Simulation summary

At the PBEsol+DMFT level, the Va$_\text{Mn}$ (q = 0) defect in B2 Mn2 Y1 in I4/mmm, #139 (25-atom host supercell) shows a largest persistent d-electron local moment in the paramagnet of 1.260 μ_B and a maximum short-time (τ = 0) d-shell moment of 2.301 μ_B.
At the PBEsol+DMFT level, Cr1 Rh3 in Pm$\bar{3}$m, #221 shows a largest persistent d-electron local moment in the paramagnet of 1.659 μ_B and a maximum short-time (τ = 0) d-shell moment of 2.635 μ_B.
According to PBEsol+DMFT, Al1 Cu1 Ni6 in C2/m, #12 has a largest persistent d-electron local moment in the paramagnet of 0.229 μ_B, a maximum short-time (τ = 0) d-shell moment of 1.015 μ_B and a quasiparticle mass enhancement 1/Z of 1.887.
According to PBEsol+DMFT, the S$_\text{Se}$ defect in Mn1 Nb3 Se6 in P6$_3$22, #182 (1 in every 24 substituted) has a largest persistent d-electron local moment in the paramagnet of 4.241 μ_B and a maximum short-time (τ = 0) d-shell moment of 4.308 μ_B.